{"compound": "amorphous Ga-Zn oxide (Ga:Zn = 1:1)", "system": "Ga atom (neighbours O at 1.81, 1.81, 1.86 and 1.92 Å; nearest metal Zn at 2.95 Å; 4.54 Å from the defect) at an O vacancy (charge +1; the missing O was bonded to 2 Ga and 1 Zn; nearest metals Ga at 1.7 Å, Ga at 1.9 Å, Zn at 2.6 Å, Zn at 2.8 Å and Ga at 3.3 Å)", "method": "HSE06 on r²SCAN geometries", "remark": "a learned potential made the glass; it may ionize in a larger cell; this form is never the stable one in HSE06", "spin-up minus spin-down s-electron count in the atomic PAW sphere [electrons]": 0.004, "p spin population ρp inside the atom's PAW sphere [electrons]": 0.005, "d-orbital spin population in the atom's PAW sphere [electrons]": 0.001}
{"compound": "4H-SiC", "space_group": "P6_3mc", "system": "Ag_i center", "method": "HSE06 + a hydrogenic model with r²SCAN's band mass", "remark": "a lower state may be missing; less sure for a partly filled d or f shell; the host's gap may be too narrow; this method missed its lab check", "(+/0) CTL above the VBM [eV]": 3.09, "(+/0) CTL below the CBM [eV]": 0.05}
{"compound": "HfO2 (amorphous)", "system": "reaction Hf-O + H2O → Hf-OH + H-O of one molecule with one Hf-O bond, one bond selected for low TS and product energies, r = 1.92 Å, CN(attacked Hf) = 7 O, CN(leaving O) = 2 Hf, angle at the leaving atom 113°", "method": "rev-vdW-DF2 on r²SCAN+rVV10 geometries", "remark": "not checked against measurements; a learned potential made the glass; other bonds change too; the search is unsure in glasses with a metal", "encounter complex energy relative to the infinitely separated molecule and glass [eV]": -1.09}
{"compound": "the gas-phase reaction [InHCl2]2 → 2 InHCl2", "method": "a collision-limit estimate on CCSD(T)//PBE0-D3(BJ)", "remark": "not checked against measurements", "log₁₀ of the upper-bound high-pressure-limit rate coefficient in s⁻¹ at 200 °C": 4.3, "log₁₀ of the upper-bound high-pressure-limit rate coefficient in s⁻¹ at 300 °C": 6.8, "log₁₀ of the upper-bound high-pressure-limit rate coefficient in s⁻¹ at 400 °C": 8.5}